DFT results

Calculations on the transition state in the aqueous cleavage of the Ge-Ge bond of GeH2(GeH3)-GeH3 (a cluster model of germanium) by acid hydrolysis with H3O⁺ (3 further explicit waters, etchant at 1 mol/L, direct path with no adduct; at this point: Ge-O forms, Ge-Ge breaks and 2 H transfers) with B3LYP-D4/C-PCM yield a distance between the central Ge and the leaving Ge of 3.009 Å, an abs(ν_imag) of 1337 cm-1, a Ge-O distance (forming bond) of 2.100 Å and an angle between the forming bond and the leaving-group bond of 169 °.
With B3LYP-D4/C-PCM, we obtain for the intermediate in the aqueous oxidation of the Ge-Ge bond of GeH(GeH3)F-GeH3 (a cluster model of germanium) by HO2⁻ (3 further explicit waters, etchant at 1 mol/L, multistep oxidation; at this point: adduct) a distance between the central Ge and the leaving Ge of 2.436 Å, an internuclear separation R(Ge–O) of the new bond of 2.023 Å and an angle between the newly formed bond and the leaving-group bond of 97 °.
Calculations on the second intermediate in the aqueous cleavage of the Ge-Ge bond of GeH2F-GeH3 (a cluster model of germanium) by water (3 further explicit waters, in pure water, associative path; at this point: with the bond broken and a new group on the center) with B3LYP-D4/C-PCM yield a distance between the central Ge and the leaving Ge of 4.659 Å, an internuclear separation R(Ge–O) of the new bond of 1.791 Å and an angle between the newly formed bond and the leaving-group bond of 46 °.
With B3LYP-D4/C-PCM, we obtain for the second transition state in the aqueous cleavage of the Ge-Ge bond of GeH(GeH3)(SiH3)-GeH3 (a cluster model of SiGe) by F⁻ (3 further explicit waters, etchant at 1 mol/L, direct path with no adduct; at this point: Ge-O forms and H transfer) a distance between the central Ge and the leaving Ge of 4.295 Å, an abs(ν_imag) of 1374 cm-1, a Ge-O distance (forming bond) of 2.147 Å and an angle between the forming bond and the leaving-group bond of 43 °.
With B3LYP-D4/C-PCM, we obtain for the second transition state in the aqueous oxidation of the Ge-Ge bond of GeH2F-GeH3 (a cluster model of germanium) by HO2⁻ (3 further explicit waters, etchant at 1 mol/L, multistep oxidation; at this point: Ge-O forms, Ge-Ge breaks and O-O breaks) a distance between the central Ge and the leaving Ge of 2.609 Å and an abs(ν_imag) of 484 cm-1.
Calculations on the intermediate in the aqueous cleavage of the Ge-Ge bond of GeF3-GeH3 (a cluster model of germanium) by OH⁻ (3 further explicit waters, etchant at 1 mol/L, associative path; at this point: adduct) with B3LYP-D4/C-PCM yield a distance between the central Ge and the leaving Ge of 2.436 Å, an internuclear separation R(Ge–O) of the new bond of 1.817 Å and an angle between the newly formed bond and the leaving-group bond of 128 °.
With B3LYP-D4/C-PCM, we obtain for the second transition state in the aqueous oxidation of the Ge-Ge bond of GeHF2-GeH3 (a cluster model of germanium) by HO2⁻ (3 further explicit waters, etchant at 1 mol/L, multistep oxidation; at this point: Ge-O forms, Ge-Ge breaks, O-O breaks and H transfer) a distance between the central Ge and the leaving Ge of 2.599 Å and an abs(ν_imag) of 504 cm-1.
With B3LYP-D4/C-PCM, we obtain for the seventh transition state in the aqueous oxidation of the Ge-Ge bond of GeF3-GeH3 (a cluster model of germanium) by HO2⁻ (3 further explicit waters, etchant at 1 mol/L, multistep oxidation; at this point: Ge-O forms, O-O breaks and H transfer) a distance between the central Ge and the leaving Ge of 3.384 Å, an abs(ν_imag) of 468 cm-1, a Ge-O distance (forming bond) of 2.119 Å and an angle between the forming bond and the leaving-group bond of 30 °.